First-principles data

amorphous Al2O3 on amorphous InGa3Zn2O8, O atom (bonded to 1 S at 1.67 Å and 2 Al at 1.93 to 1.99 Å; bonded to the added S; 0.1 Å into the amorphous InGa3Zn2O8 from the interface) at an O vacancy with added S (charge +2; 1.4 Å into the amorphous InGa3Zn2O8 from the interface) in a stack / HSE06 ΔSCF (remark: atoms' shifts narrowly missed their lab check; one small model of the interface; includes a wider rearrangement of the stack; an unsure alignment; atoms move off their sites) / E<sub>B</sub>(O 1s, with defect) − E<sub>B</sub>(O 1s, same atom without defect): 2.72 eV